crystal; system; functional; shortest In-In distance within the cluster [Å]; shortest distance to a surface Si atom [Å]; net Bader charge on the cluster [e]; net Hirshfeld spin moment on the cluster [μB]; adhesion energy against the free cluster frozen in this shape (positive if bound) [eV]
3-atom In cluster on the bare, p(2×2)-reconstructed Si(100) surface with buckled dimers; energetically preferred flat adsorption geometry; r2SCAN+rVV10; 2.91; 2.65; 0.94; 0.2; 6.53